DFT results

a-SiO2 (4.1 OH/nm²), reaction Mo(CO)6 → Mo(CO)5* + CO at a full inhibitor layer of methanesulfonic acid (bound by MeSO3H + OH* → CH3SO3* + H2O; 3.4 per nm²), less one molecule per cell,, surface cell area 1.45 nm², p = 10 Pa
functional: transition-state theory on optB88-vdW//r²SCAN+rVV10
remark: not checked against measurements; one patch of a glass that a learned potential made; the slab has a lower form; with estimated vibrations
log10(net TOF / s⁻¹) at 150 °C, without competing reactions: -5.3
log10(net TOF / s⁻¹) at 250 °C, without competing reactions: -3.9
log10(net TOF / s⁻¹) at 350 °C, without competing reactions: -3.1

amorphous Si3N4 with 4.3 NH2 and 4.3 NH per nm², reaction Hhfac → C5HO2F6* + H* (Hhfac = hexafluoroacetylacetone (enol)), 1.16 nm² cell, gas at 10 Pa
functional: transition-state theory on optB88-vdW//r²SCAN+rVV10
remark: r2SCAN+rVV10 missed its lab check on sticking probabilities; its edge-sharing tetrahedra may be unusually reactive; no saddle was found; one patch of a glass that a learned potential made; the product can fall back, so it assumes a further step that takes 1 s; the slab has a lower form
log10(net TOF / s⁻¹) at 150 °C, without competing reactions: 3.6
log10(net TOF / s⁻¹) at 250 °C, without competing reactions: 0.3
log10(net TOF / s⁻¹) at 350 °C, without competing reactions: -1.9
log10(net TOF / s⁻¹) at 450 °C, without competing reactions: -3.5